{"formula": "orthorhombic K₄Li₃Tl₂Ga₃F₁₈(100) slab", "sg": "Immm, No. 71", "xc": "r²SCAN", "ionization potential [eV]": 7.01}
{"formula": "tetragonal Cs₃LuH₆", "sg": "I4/m, No. 87", "xc": "HSE", "formation energy [eV/atom]": -0.33}
{"formula": "tetragonal AlTi₃₃N₃₆", "sg": "P4mm, No. 99", "xc": "r²SCAN", "volume [Å³/atom]": 9.9}
{"formula": "tetragonal Ti₂NiAg₂", "sg": "I4/mmm, No. 139", "xc": "r²SCAN", "density [g/cm³]": 7.86, "energy above competing phases [meV/atom]": 76, "cohesive energy [eV/atom]": 4.06, "states at Fermi level [per eV per atom]": 0.85}
{"formula": "BaY2O4", "sg": "Pnma", "case": "(100) surface", "xc": "r²SCAN", "surface energy [J/m2]": 0.97}
{"formula": "CdZnSeS", "sg": "P2221", "xc": "r2SCAN, without spin-orbit coupling, at 300 K", "density-of-states mass of the electrons [mₑ]": 0.14, "density-of-states mass of the holes [mₑ]": 0.84}
{"formula": "tetragonal KCu₃O₄", "sg": "P4/mmm, No. 123", "xc": "r²SCAN", "bulk modulus [GPa]": 61}
{"formula": "cubic Sc₂PdAu", "sg": "Fm3̄m, No. 225", "xc": "r²SCAN", "bulk modulus [GPa]": 120}
{"formula": "orthorhombic NaMnFeO₄", "sg": "Pmmn, No. 59", "xc": "r²SCAN", "bulk modulus [GPa]": 88}
{"formula": "tetragonal Li₂Ag₈Pb₅Mg₅S₂₀(110) slab", "sg": "I4̄, No. 82", "xc": "r2SCAN+rVV10", "surface energy [J/m2]": 0.55}
{"formula": "4H-gallium arsenide", "xc": "r²SCAN", "density [g/cm³]": 5.28, "energy above competing phases [meV/atom]": 5, "cohesive energy [eV/atom]": 3.30, "lab value": "GaAs (ZnS type, F-43m): cohesive energy = 146 kcal/mol, or 3.17 eV per atom (atomization enthalpy at 298 K, thermochemical cycle); GaAs (zincblende, F-43m): density = 5.32 g/cm³ (300 K)"}
{"formula": "orthorhombic RbTaTeO₆(301) slab", "sg": "Imma, No. 74", "xc": "r²SCAN", "remark": "may be polar", "surface energy [J/m2]": 1.24}
{"formula": "CsNaMnAs2O6", "sg": "P21", "xc": "r2SCAN+U", "shear modulus [GPa]": 11, "Young's modulus [GPa]": 31}
{"formula": "tetragonal Mg₃Pd₁₃Si₂", "sg": "P4/mmm, No. 123", "xc": "GGA-PBEsol", "volume [Å³/atom]": 15.0}
{"formula": "orthorhombic NiPt₄Ga₂(110) slab", "sg": "Ibam, No. 72", "xc": "r²SCAN", "remark": "on (110), O next to Ga and Pt, H to Pt", "energy of H2O's fragments side by side in r2SCAN [eV]": -0.33}
{"formula": "Sc3HfN4", "sg": "R-3m", "case": "dilute O solute", "xc": "r²SCAN", "heat of solution of O on N's site [eV]": -6.47, "heat of solution of O on N's site at saturation [eV]": -0.24, "change of volume by one atom of O on N's site [Å³]": -1.1}
{"formula": "trigonal Sc₃Zr₄Hg₄B₁₂", "sg": "P3̄m1, No. 164", "xc": "r²SCAN", "formation energy [eV/atom]": -0.82}
{"formula": "monoclinic VS₃", "sg": "P2₁/m, No. 11", "xc": "r2SCAN+rVV10", "shear modulus [GPa]": 25, "Young's modulus [GPa]": 64}
{"formula": "monoclinic SrBi₄S₇", "sg": "Cm, No. 8", "xc": "HSE", "calculated band gap [eV]": 1.62}
{"formula": "rhombohedral Ba₂La₂Bi₃", "sg": "R3̄m, No. 166", "xc": "r²SCAN", "shear modulus [GPa]": 11, "Young's modulus [GPa]": 28}
{"formula": "orthorhombic Zn₃MoN₄", "sg": "Pmn2₁, No. 31", "xc": "DD-r2SCANH with spin-orbit coupling", "calculated band gap [eV]": 3.58}
{"formula": "HfRe", "sg": "Pm-3m", "case": "(310) surface", "xc": "r²SCAN", "surface energy [J/m2]": 2.89}
{"formula": "tetragonal Ta₂WB₂(110) slab", "sg": "P4/mbm, No. 127", "xc": "r²SCAN", "surface energy [J/m2]": 3.78}
{"formula": "NaCa2CoN3", "sg": "Cmcm", "xc": "r²SCAN", "volume [Å³/atom]": 14.9}
{"formula": "cubic palladium diarsenide(100) slab", "sg": "Pa3̄, No. 205", "xc": "r²SCAN", "remark": "on (100), with the saddle 0.08 eV below the gas", "barrier to splitting gaseous H2S in r2SCAN [eV]": 0.00}
{"formula": "monoclinic TiGe₃O₈", "sg": "P2₁/c, No. 14", "case": "Cu at an interstitial site (Cuᵢ)", "xc": "the study of a defect (r2SCAN, against HSE06's band edges, with one trapped carrier's self-interaction removed)", "defect's formation energy in mid-gap, under the growth that favours it [eV]": 2.19, "mid-gap cost of interstitial Cu from its element [eV]": 2.19}
{"formula": "orthorhombic BaSc₃O₅", "sg": "Cmcm, No. 63", "xc": "r²SCAN", "magnetic moment [μB/atom]": 0.00}
{"formula": "monoclinic Ba₂Sr₂HfZr₃O₁₂", "sg": "Pm, No. 6", "xc": "HSE", "calculated band gap with spin-orbit coupling [eV]": 5.07}
{"formula": "RbTaSe2", "sg": "P63/mmc", "xc": "r2SCAN+rVV10", "calculated band gap [eV]": 0.82}
{"formula": "hexagonal RbK₃Sc₃₆Zr₁₆O₈", "sg": "P6̄m2, No. 187", "xc": "r²SCAN", "remark": "the magnetic order is undecided", "magnetic moment [μB/atom]": 0.19}
{"formula": "Mg3ZnO4", "sg": "R-3m", "xc": "r2SCAN+rVV10", "volume [Å³/atom]": 9.3}
{"formula": "AlTcSi23O47", "sg": "P1", "xc": "r²SCAN", "largest atomic moment [μB]": 1.26, "magnetisation [T]": 0.03}